Simulation summary

* Hf2Al2Si2C5 (R3m, no. 160), neutral Si_Al (3-fold site), 44-atom supercell, elemental reference states: LDA (remark: doubtful: it includes the strain energy of another functional's geometry) defect formation energy 1.35 eV
* Y3Sc3C2 (C2, no. 5): PET-OMAD-S (machine-learned potential) formation energy per atom -0.25 eV per atom
* IrRhSn (Pnma): HSEsol+SOC near-Fermi-level density of states (DOS, window half-width ≈ 0.4 eV) 0.433 states/eV per atom
* CdHg2Zn3S6 (P3m1), neutral Hg vacancy (site 1 of 2), 48-atom cell, from the pure elements: r2SCAN+D3(BJ) (remark: doubtful) defect formation energy 2.19 eV
* BaSe2S (P-421m, no. 113), (100) surface, 3.5 Å thick layer: PBEsol+D3(BJ) (remark: doubtful: it includes the strain energy of another functional's geometry) surface energy per unit area 0.68 J/m2
* NaAg2TlSe2 (P-3m1), Br substituting for Se, 1 in 18: r²SCAN (remark: doubtful) substitution energy E_sub 0.15 eV
* MgMn2Cl6 (C2/m), sheet, 2 layers: r2SCAN+rVV10 (remark: not the ground state) cleaving energy 0.21 J/m2
* TaMo2ReSe8 (Pmm2): LDA+SOC near-Fermi-level density of states (DOS, window half-width ≈ 0.4 eV) 0.440 states/eV per atom, maximum site-projected spin moment 0.008 μ_B